Simulation summary

orthorhombic La2O3 in Pnma / WC / computed direct band gap 2.659 eV; vs observed: La2O3 (C-form, Ia-3): optical gap = 5.6 eV (film, onset of strong absorption, UV absorption edge)
monoclinic Ta2NbRu6Pt3 in C2/m / MACE-MPA-0 (machine-learned potential) / volume per atom 15.2 Å³ per atom
tetragonal ZrTiZnGa in I-4m2 / rev-vdW-DF2 / density of states within about 0.2 eV of the Fermi energy 0.808 states/eV per atom / Fermi velocity averaged over the Fermi surface 3.195 10⁵ m/s
tetragonal Zr3RhNi2 in P4/mmm / DFT (r2SCAN) / density of states within about 0.2 eV of the Fermi energy 1.007 states/eV per atom
half-Heusler LiZnN, -0.5% uniaxial strain along [111] / DFT (PBEsol) / unit cell dimension a 4.855 Å / crystal density 5.010 g/cm3 / average distance from each atom to its closest neighbor 2.093 Å / shortest Zn nearest-neighbour distance 2.095 Å / d_max from Zn to its first coordination shell 2.105 Å / avg. transverse strain ε_T 0.126 %; vs observed: unstrained LiZnN (antifluorite type, F-43m): density = 4.61 g/cm³; unstrained LiZnN (C1_b, F-43m): a = 4.877 Å (ordered)
monoclinic Zr4Ga3Si5 in Cm / DFT (PBEsol) / volume per atom 16.9 Å³ per atom
hexagonal AgF in P6_3/mmc, -1.2% biaxial strain in the (0001) plane / hybrid DFT (HSE06) (remark: doubtful: it relaxed to a cell whose proportions differ from the given one's by over 8%) / computed direct band gap 2.021 eV / ΔE vs. the undeformed cell 0.603 meV per atom / mean in-plane normal stress in the tension-positive convention -0.536 GPa; vs observed: unstrained AgF (Fm-3m): smallest direct gap = 4.63 eV (single crystal, direct transition at zone centre)
SiSSe in Ima2, +2% biaxial strain in the (010) plane / HSE06+D3 / computed direct band gap 3.802 eV